## low-density a-InGaZnO4 (ρ = 4.75 g/cm³), O atom (bonded to 2 Ga and 1 Zn; 3.04 Å from the defect) at an O vacancy (charge 0; the missing O was bonded to 2 In and 1 Ga; nearest metals In at 1.5 Å, Ga at 1.9 Å, Zn at 3.0 Å, In at 3.1 Å and Ga at 3.4 Å)
DFT-r2SCAN results
remark: such values missed their lab check; a learned potential made the glass; includes a lasting rearrangement of the glass; the sign means little, as η is near 1
¹⁷O quadrupole coupling constant (C_Q): 5.39 MHz
asymmetry parameter η of the electric field gradient tensor: 0.99